With LAK on r2SCAN geometries, we obtain for an In atom (bonded to 5 O; 3.86 Å from the defect) at an O vacancy (charge 0; the missing O was bonded to 2 In and 1 Ga; nearest metals In at 1.9 Å, In at 2.1 Å, Ga at 2.2 Å, In at 3.6 Å and In at 3.6 Å) in amorphous In-Ga-O with In:Ga = 2:1 (remark: such values missed their lab check, which had only other elements; a learned potential made the glass; it may ionize in a larger cell) a C_Q (e²qQ/h) of ¹¹⁵In of -181 MHz.
Calculations on an In atom (neighbours O at 2.05, 2.16, 2.16, 2.19 and 2.25 Å; nearest metal In at 3.02 Å; 2.42 Å from the defect) at an O vacancy (charge +2; the missing O was bonded to 2 In and 2 Zn; nearest metals Zn at 2.0 Å, In at 2.2 Å, Zn at 2.3 Å, In at 2.4 Å and In at 3.6 Å) in amorphous In-Zn-O with In:Zn = 2:1 with DFT-r2SCAN (remark: such values missed their lab check, which had only other elements; a learned potential made the glass; includes a lasting rearrangement of the glass; the sign means little, as η is near 1) yield a C_Q (e²qQ/h) of ¹¹⁵In of -288 MHz and an asymmetry parameter η of the electric field gradient tensor of 0.95.